First-principles data

Calculations on the (010) surface plane of orthorhombic Ru2WV3 [Cmmm] (t_film = 19.1 Å) with DFT-PBEsol yield a theoretical Eg of 0.00 eV. With PBEsol+DMFT, we obtain for the (100) surface plane of tetragonal Pd3Rh [I4/mmm] (t_film = 5.8 Å) a theoretical Eg of 0.00 eV.